## BaMnFeF₇ in P2₁/c, #14
r²SCAN+U results
Curie temperature: 120 K
mean field temperature: 220 K
Curie Weiss temperature: -235 K
magnon bandwidth: 24 meV

## Ta₄Rh₅Ir₄ in I4/m, #87
DFT (r2SCAN) results
mean Bader basin volume (Ta): 12.1 Å³
mean Bader basin volume (Rh): 15.3 Å³
mean Bader basin volume (Ir): 17.7 Å³

## CaPdP in Pmc2₁, #26
DFT (r2SCAN) results
shear modulus: 44.8 GPa
Young's modulus: 115 GPa
Poisson ratio: 0.28
density: 4.96 g/cm³
hydrostatic bulk modulus: 85.8 GPa
universal anisotropy index: 1.0

## BaH₂Cl₄ in Fddd, #70
r²SCAN+rVV10 results
mean electron mass: 0.83 m_e

## Mg₆GaSi₂ in Immm, #71
DFT (r2SCAN) results
nearest neighbours (Si–Si): 2.34 Å
nearest neighbours (Mg–Si): 2.69 Å
nearest neighbours (Mg–Ga): 2.89 Å

## C₂₀H₁₀O₄ in P1̄, #2
hybrid DFT (HSE06) results
theoretical least direct gap: 2.73 eV
theoretical band gap with spin-orbit coupling: 2.66 eV

## columbite MgNb₂O₆
DFT (r2SCAN) results
mean electron mass: 5.80 m_e

## Ba2UO2(PO4)2 in C2/m
DFT (r2SCAN) results
electrons per atom (filled shells, Ba 5p): 6.0
band centre from the valence band top (filled shells, Ba 5p): -10.17 eV
electrons per atom (filled shells, U 6d): 1.7
band centre from the valence band top (filled shells, U 6d): -3.49 eV
electrons per atom (filled shells, U 5f): 2.6
band centre from the valence band top (filled shells, U 5f): -1.71 eV